Computed values

Q: What does a dielectric-dependent hybrid+SOC give for CaTi0.5Sn0.5O3/Sr0.5Ba0.5GeO3 grown on CaTi0.5Sn0.5O3(001)?
A: The VBO (CaTi0.5Sn0.5O3 relative to Sr0.5Ba0.5GeO3) is -0.487 eV, the computed energy gap of CaTi0.5Sn0.5O3 is 5.315 eV and the computed energy gap of Sr0.5Ba0.5GeO3 is 1.536 eV.

Q: What does r²SCAN give for gallium replacing germanium or silicon at the interface of NiSi0.5Ge0.5(10-1) on Si0.5Ge0.5(111) (1.88 x 10^14 cm^-2) (remark: an idealized interface; this method failed its lab check)?
A: The energy of segregation to the interface from within Si0.5Ge0.5 is -0.91 eV, the energy of segregation to the interface from within NiSi0.5Ge0.5 is -0.22 eV, the energy change on moving the impurity from the interior of Si0.5Ge0.5 to the interior of NiSi0.5Ge0.5 is -0.69 eV and the electron Schottky barrier height shift, doped minus undoped is 0.12 eV.

Q: What does r²SCAN+rVV10 with HSE06 band edges give for a film of Te2O5(001) on GdAlO3(110) (remark: 4f levels left out)?
A: The VBO (Te2O5 relative to GdAlO3) is -0.46 eV and the CBO (Te2O5 relative to GdAlO3) is -3.96 eV.

Task: estimate the dielectric-dependent PBE0 result for amorphous HfN0.52O1.22 on a Si3Ge substrate (remark: a learned potential made the glass; this method failed its lab check).
Answer: computed Eg,ins 4.308 eV

Task: estimate the r²SCAN+rVV10 with HSE06 band edges result for a film of RbDyO2(0001) on SrS2(112) (remark: 4f levels left out).
Answer: VBO (RbDyO2 relative to SrS2) 1.28 eV and CBO (RbDyO2 relative to SrS2) 3.94 eV

Q: What does r²SCAN+rVV10 with HSE06 band edges give for a Sm(0001)/CdAs2(100) Schottky contact (remark: this method failed a lab check: a barrier's change between two metals on one substrate; 4f levels left out)?
A: The electron barrier height is -0.14 eV and the hole barrier height is 1.05 eV.

Task: estimate the r²SCAN+rVV10 with HSE06 band edges result for P63/mmc Zr2InN(0001) on Pnma GdScO3(110) (remark: this method failed a lab check: a barrier's change between two metals on one substrate; 4f levels left out).
Answer: electron barrier height 1.84 eV and hole barrier height 4.44 eV

Task: estimate the r²SCAN+rVV10 result for Cu(100)/monoclinic Al2O3(100).
Answer: minimum distance across the interface d_min 2.48 Å and interface dipole 0.76 eV

Task: estimate the r²SCAN+rVV10 result for P-3m1 ZrS2(0001) on F-43m CdTe(110).
Answer: work of separation W_sep 0.19 J m-2, minimum distance across the interface d_min 3.54 Å and interface dipole 0.13 eV

Q: What does r²SCAN+rVV10 with HSE06 band edges give for a film of ZnTe(110) on cubic CuI(110) (remark: not checked against measurements)?
A: The VBO (ZnTe relative to CuI) is 0.10 eV and the CBO (ZnTe relative to CuI) is -0.42 eV.

Q: What does r²SCAN give for Al in place of Si at the interface of CoSi2(111) on Si(111), type A (1.95×10¹⁴ per cm²) (remark: the contact is strongly strained; an idealized interface; this method failed its lab check)?
A: The E(Si site, CoSi2 atomic layer 3) − E(main interface site) is 0.29 eV and the dopant energy on the Si sublattice deep inside CoSi2, relative to the primary interface site is 0.50 eV.

Task: estimate the r²SCAN+rVV10 with dielectric-dependent hybrid r²SCAN band edges result for a film of AlAs(110) on CuAlSe2(110).
Answer: VBO (AlAs relative to CuAlSe2) 0.17 eV

Q: What does r²SCAN+rVV10 with HSE06 band edges give for Pm-3n Nb3Au(110) on Ima2 Ca2Ga2O5(010) (remark: this method failed a lab check: a barrier's change between two metals on one substrate)?
A: The electron barrier height is 1.12 eV and the hole barrier height is 2.89 eV.

Task: estimate the r²SCAN+rVV10 result for the Al3Sc(111)–rock salt-type NaCl(001) interface.
Answer: equilibrium interfacial distance d0 2.92 Å

Q: What does r²SCAN+rVV10 with HSE06 band edges give for a MoN(10-10)/Cu2ZnGeSe4(001) Schottky contact (remark: this method failed a lab check: a barrier's change between two metals on one substrate)?
A: The electron barrier height is 0.19 eV and the hole barrier height is 0.61 eV.

Task: estimate the r²SCAN result for a-SiO2/largely crystalline HfO2 with a dipole layer of mixed oxide, 75% Y plus 25% Sr (remark: a learned potential made the glass).
Answer: change in threshold voltage -0.587 V, Δt (thickness added to the stack) 2.568 Å and relative energy per cation (crystalline oxide = 0) -0.387 eV

Q: What does r²SCAN give for the ZrPd3–Ga2AsSb(001) interface?
A: The γ_int is 0.86 J m-2.

Q: What does r²SCAN+rVV10 give for the Fe(110)–HfO2(101) (tetragonal zirconia type) interface?
A: The equilibrium interfacial distance d0 is 1.29 Å.

Q: What does HSE06 give for In0.5Al0.5P on In0.5Ga0.5P(001) with Cu incorporated interstitially at the interface (1.55 x 10^14 cm^-2)?
A: The ΔE (interstitial in In0.5Ga0.5P interior minus main interface site) is 0.07 eV, the energy change on moving from the main interface site to an interstitial site in the interface is 0.00 eV and the ΔE (interstitial in In0.5Al0.5P interior minus main interface site) is -0.01 eV.

Task: estimate the r²SCAN result for the Ni2B–InGaP2(001) interface.
Answer: γ_int 0.85 J m-2

Task: estimate the r²SCAN with HSE06 band edges result for crystalline Ir3Ag on amorphous ZrO2, interfacial oxygen 7 nm⁻² (remark: a learned potential made the glass; doubtful).
Answer: hole barrier height 2.038 eV

Q: What does r²SCAN+rVV10 give for Ti2C(110)/RbI(110) (remark: this method failed a lab check: work of separation)?
A: The work of separation W_sep is 0.70 J m-2.

Task: estimate the r²SCAN with HSE06 band edges result for crystalline HfNbC2 on amorphous ZrO2, interfacial oxygen 4.5 nm⁻² (remark: a learned potential made the glass; doubtful).
Answer: hole barrier height 4.168 eV

Task: estimate the r²SCAN+rVV10 with HSE06 band edges result for P21/c NdCuS2(001) on Fm-3m Li2Te(110) (remark: 4f levels left out).
Answer: VBO (NdCuS2 relative to Li2Te) 0.25 eV and CBO (NdCuS2 relative to Li2Te) -0.60 eV